Simulation summary

Crystal	Symmetry	Theory	Result
Ca4AgGa3	No. 25	r2SCAN	Vzz at the Ag nucleus 11.7 ×10²¹ V/m²; EFG asymmetry parameter η at the Ag site 0.37
Sc3Au4In	No. 123	r2SCAN	Vzz at the In nucleus 5.92 ×10²¹ V/m²; EFG asymmetry parameter η at the In site 0.00; size of the In NMR quadrupolar coupling CQ 111 MHz; In NQR frequency ν_NQR (highest line) 18.4 MHz